DFT results

When Hf2SiO6 (space group P312) is calculated with DFT (r2SCAN) (remark: without LO-TO splitting), the maximum zone-center phonon frequency (no LO-TO splitting) is 768 cm⁻¹.

When Na3Y2Co9O18 (space group C2/m) is calculated with DFT (r2SCAN), the crystal density is 5.43 g/cm3, the formation energy ΔE_cp relative to the most competing phases is 18 meV per atom and the cohesive energy per atom is 5.10 eV/atom.

When AgAlI4 (space group Cmcm) is calculated with r2SCAN, of the electrons alone, at long wavelengths, the optical birefringence is 0.075 and the real part of the refractive index is 2.114.

When MnCd2P2 (space group C2/m) is calculated with r2SCAN+rVV10, the total magnetic moment per atom is 0.0 μB per atom.

We ran DFT (r2SCAN) on Y3Ni2Rh2Pb13 (space group P4232) and found that its crystal density is 10.98 g/cm3, its formation energy ΔE_cp relative to the most competing phases is 77 meV per atom, its cohesive energy per atom is 3.69 eV/atom and its N(E_F) is 0.40 per eV per atom.

We ran r2SCAN+U on ZnMnO2 (space group P3m1) and found that its crystal density is 5.04 g/cm3 and its formation energy ΔE_cp relative to the most competing phases is 17 meV per atom.

When CaAu4Cd2 (space group I4/mmm) is calculated with r2SCAN+rVV10, the total magnetic moment per atom is 0.0 μB per atom.

We ran DFT (r2SCAN) on KNa2B3O6 (space group Cc) and found that its crystal density is 2.46 g/cm3, its formation energy ΔE_cp relative to the most competing phases is 16 meV per atom and its cohesive energy per atom is 5.65 eV/atom.

We ran DFT (r2SCAN) on KVO3 (space group Pbcm) and found that its static dielectric constant κ is 12. In the lab, it shows a static permittivity of 9.5 (single crystal, along c).

We ran a learned potential, which relaxed it where DFT didn't on YIr3Be2 (space group P6/mmm) and found that its V (MLIP-relaxed) is 14.21 Å³/atom, its energy of formation from structural optimisation using only a machine-learning force field is -0.682 eV/atom and its E_hull (ML potential only, no DFT relaxation) is 31 meV per atom.

When ThIrSi (space group P63/mmc) is calculated with DFT-PBEsol, the crystal density is 12.40 g/cm3 and the N(E_F) is 0.83 per eV per atom.

We ran DFT (r2SCAN) on K3PtH6 (space group P-3m1) and found that its highest Γ-point phonon frequency without LO–TO splitting is 2071 cm⁻¹, its lowest optical phonon frequency is 31 cm⁻¹ and its vibrational frequency of hydrogen moving in phase with its own copies is 1261 cm⁻¹.

When Tl2SrF4 (space group I4/mmm) is calculated with hybrid DFT (HSE06) (remark: without LO-TO splitting), the maximum zone-center phonon frequency (no LO-TO splitting) is 337 cm⁻¹.

When ThIrBeSi2 (space group I4mm) is calculated with rev-vdW-DF2, the crystal density is 9.69 g/cm3 and the N(E_F) is 0.31 per eV per atom.

We ran DFT (r2SCAN) on Y3AlBr3 (space group Pm-3m) and found that its calculated electronic band gap is 0.0 eV.

We ran r2SCAN+rVV10 on Tl2SnCl4F2 (space group C2/m) and found that its highest Γ-point phonon frequency without LO–TO splitting is 530 cm⁻¹, its frequency of the most intense Raman mode in the 120–400 cm⁻¹ range is 293 cm⁻¹, its Raman scattering efficiency of the strongest peak in the 120–400 cm⁻¹ range is 166.7 10⁻⁹ per cm and steradian, its differential Raman cross-section per unit volume summed over all non-LO lines between 120 and 400 cm⁻¹ is 328.3 10⁻⁹ per cm and steradian and its integrated intensity of the strongest Raman peak between 120 and 400 cm⁻¹ relative to the total above 50 cm⁻¹ (LO modes excluded) is 33 %.

We ran hybrid DFT (HSE06) on MoTe4I (space group P-1) and found that its calculated electronic band gap is 0.9 eV.

We ran vdW-DF3-opt2 on AgI2Br2 (space group R-3m) and found that its crystal density is 5.23 g/cm3, its formation energy ΔE_cp relative to the most competing phases is 31 meV per atom and its N(E_F) is 0.96 per eV per atom.

When Pt2CuIn (space group I4/mmm) is calculated with DFT-PBEsol, the intrinsic resistivity at 300 K is 4 μΩ·cm.

We ran DFT (r2SCAN) on Na6SnAs (space group P-6m2) and found that its average volume per atom is 28 Å³/atom.

We ran DFT (r2SCAN) on TcRh2H2 (space group I4/mmm) and found that its average volume per atom is 9 Å³/atom.

When Hf2CSb2 (space group P-3m1) is calculated with r2SCAN+rVV10, the E_f is -0.7 eV/atom.

We ran hybrid DFT (HSE06) on sulvanite-type Cu3NbS4 and found that its total magnetic moment per atom is 0.0 μB per atom.

We ran hybrid DFT (HSE06) on KLaO2 (space group P4/nmm) and found that its calculated minimum direct band gap is 3.78 eV and its crystal density is 3.88 g/cm3. As measured, KLaO2 (α-NaFeO2 type, R-3m) has a density of 4.72 g/cm³ (X-ray density).

We ran PBEsol, harmonic on Ca2CoMnO6 (space group R-3) and found that its lowest Γ-point optical phonon frequency (PBEsol, negative if imaginary) is 60 cm⁻¹, its PBEsol wavenumber of the highest mode at q = 0 with no LO-TO correction is 709 cm⁻¹, its PBEsol frequency of the softest cell-doubling mode (negative values denote imaginary modes) is 76 cm⁻¹, its most negative phonon frequency (PBEsol, 0 if no imaginary modes) is 0 cm⁻¹, its PBEsol highest phonon frequency ω_max is 709 cm⁻¹ and its centroid of the PBEsol phonon density of states is 332 cm⁻¹.

We ran r2SCAN+rVV10 on BaBiS2F (space group P21/m) and found that its static dielectric constant κ is 23.

When RbNa3TiS4 (space group R3m) is calculated with hybrid DFT (HSE06), the E_f is -1.4 eV/atom.

We ran hybrid DFT (HSE06) on Rb3Sb2Br9 (space group P-3m1) and found that its calculated electronic band gap is 2.3 eV. Experiment gives it an optical gap of 2.48 eV.

When 2H-LiNbS2 (space group P63/mmc) is calculated with hybrid DFT (HSE06), the calculated electronic band gap is 1.1 eV.

We ran DFT (r2SCAN) on LiNO2 (space group Imm2) and found that its crystal density is 2.18 g/cm3 and its cohesive energy per atom is 3.95 eV/atom.

When Th2SiH3 (space group P-3m1) is calculated with DFT (r2SCAN), the average volume per atom is 16 Å³/atom.

When LaBr3(ClO2)2 (space group C2/m) is calculated with DFT (r2SCAN), the E_f is -0.8 eV/atom.